DFT results

SevenNet-l3i5 (machine-learned potential) run on TaSiP (P4/nmm) finished: ΔH_f = -0.70 eV per atom
GGA-PBEsol run on La4Pd3Rh (Cm), ordered, space group Cc finished: ΔH_f = -0.76 eV per atom
PET-OMAD-S (machine-learned potential) run on Be2SnPbBi4 (I-4) finished: ΔH_f = 0.23 eV per atom
r2SCAN+D3(BJ) run on MgTiN2 (R-3m) finished: ΔH_f = -1.64 eV per atom
N12 run on Mo2AuSe4 (Fd-3m) (remark: not the ground state; doubtful) finished: ΔH_f = -0.01 eV per atom
MACE-MPA-0 (machine-learned potential) run on KUCuSe3 (Cmcm) finished: ΔH_f = -1.07 eV per atom
rSCAN run on YSc3In2N6 (Amm2) finished: ΔH_f = -1.37 eV per atom
r2SCAN+rVV10 run on CoSCl (C2/m) finished: ΔH_f = -0.75 eV per atom
N12 run on SrCaMgH6 (P3m1) finished: ΔH_f = -0.25 eV per atom
r²SCAN run on In3Al5As3Sb5 (R3m) finished: ΔH_f = -0.31 eV per atom
SCAN+rVV10 run on Ba4MgO5 (I4/m) finished: ΔH_f = -2.73 eV per atom
GGA-PBEsol run on Ge4SeTe3 (Pm) finished: ΔH_f = -0.13 eV per atom
r²SCAN run on CoCr2SnO6 (R3) finished: ΔH_f = -1.97 eV per atom
DFT-LDA run on Ti2MnCoSb2 (R3m) (remark: doubtful: it includes the strain energy of another functional's geometry) finished: ΔH_f = -0.39 eV per atom
GGA-PBEsol run on SrCaBeP2 (Cmc21) finished: ΔH_f = -0.95 eV per atom
GGA-PBEsol run on HfTaNbWSi2 (Amm2) finished: ΔH_f = -0.54 eV per atom